Calculated properties

[r2SCAN+rVV10] a-Ta2O5 with an OH site density of 4.7 sites/nm², tricarbonyl(trimethylenemethane)ruthenium adsorbed, supercell area of 1.27 nm² (remark: not checked against measurements; one patch of a glass that a learned potential made; the slab has a lower form): E_ads of the molecule (negative = bound) = -0.96 eV